{"formula": "GeP (germanium phosphide)", "sg": "No. 164", "xc": "r²SCAN+rVV10", "χ (monolayer) [eV]": 4.44, "monolayer thickness between outermost atomic centers [angstrom]": 4.54, "relaxation strain of the exfoliated layer [%]": -0.4, "centre-to-centre layer separation in the crystal [angstrom]": 7.64, "d_min (interlayer, atom to atom) [angstrom]": 3.75}
{"formula": "MnPSe3 (manganese phosphorus triselenide)", "sg": "No. 12", "xc": "r²SCAN+rVV10", "χ (monolayer) [eV]": 4.09, "monolayer thickness between outermost atomic centers [angstrom]": 3.40, "relaxation strain of the exfoliated layer [%]": 0.0, "centre-to-centre layer separation in the crystal [angstrom]": 6.76, "d_min (interlayer, atom to atom) [angstrom]": 3.96}
{"formula": "TlNbOBr4", "sg": "No. 5", "xc": "r²SCAN+rVV10", "χ (monolayer) [eV]": 5.46, "monolayer thickness between outermost atomic centers [angstrom]": 3.61, "centre-to-centre layer separation in the crystal [angstrom]": 6.22, "d_min (interlayer, atom to atom) [angstrom]": 3.73}
{"formula": "Cu2PtBr6", "sg": "No. 148", "xc": "r²SCAN+rVV10", "χ (monolayer) [eV]": 5.11, "monolayer thickness between outermost atomic centers [angstrom]": 2.93, "relaxation strain of the exfoliated layer [%]": 0.3, "centre-to-centre layer separation in the crystal [angstrom]": 6.06, "d_min (interlayer, atom to atom) [angstrom]": 3.80}
{"formula": "TaHSe2", "sg": "No. 160", "xc": "r²SCAN+rVV10", "χ (monolayer) [eV]": 3.67, "monolayer thickness between outermost atomic centers [angstrom]": 3.49, "relaxation strain of the exfoliated layer [%]": 0.0, "centre-to-centre layer separation in the crystal [angstrom]": 6.70, "d_min (interlayer, atom to atom) [angstrom]": 3.77}
{"formula": "Ga2ZrI6", "sg": "R-3", "xc": "r²SCAN+rVV10", "χ (monolayer) [eV]": 4.07, "monolayer thickness between outermost atomic centers [angstrom]": 3.35, "relaxation strain of the exfoliated layer [%]": 0.0, "centre-to-centre layer separation in the crystal [angstrom]": 6.58, "d_min (interlayer, atom to atom) [angstrom]": 4.16}
{"formula": "Bi2Po2Se", "sg": "No. 166", "xc": "r²SCAN+rVV10", "χ (monolayer) [eV]": 4.27, "monolayer thickness between outermost atomic centers [angstrom]": 7.33, "relaxation strain of the exfoliated layer [%]": -0.5, "centre-to-centre layer separation in the crystal [angstrom]": 10.33, "d_min (interlayer, atom to atom) [angstrom]": 3.95}
{"formula": "MoTe2 (molybdenum ditelluride)", "sg": "No. 64", "xc": "r²SCAN+rVV10", "χ (monolayer) [eV]": 3.90, "monolayer thickness between outermost atomic centers [angstrom]": 3.59, "centre-to-centre layer separation in the crystal [angstrom]": 7.25, "d_min (interlayer, atom to atom) [angstrom]": 4.07}
{"formula": "HgC4N2H4Cl2", "sg": "No. 12", "xc": "r²SCAN+rVV10", "χ (monolayer) [eV]": 3.79, "monolayer thickness between outermost atomic centers [angstrom]": 3.81, "centre-to-centre layer separation in the crystal [angstrom]": 5.83, "d_min (interlayer, atom to atom) [angstrom]": 2.65}
{"formula": "TiS2", "sg": "P63/mmc", "xc": "r²SCAN+rVV10", "χ (monolayer) [eV]": 5.79, "monolayer thickness between outermost atomic centers [angstrom]": 2.81, "relaxation strain of the exfoliated layer [%]": 0.0, "centre-to-centre layer separation in the crystal [angstrom]": 6.30, "d_min (interlayer, atom to atom) [angstrom]": 3.49}